{"formula": "rhombohedral ordered Al0.5Ga1.5O3", "sg": "R3, #146", "case": "+1.5% biaxial strain in the (0001) plane", "xc": "PET-OMat-S (machine-learned potential)", "volume per atom [Å³ per atom]": 10}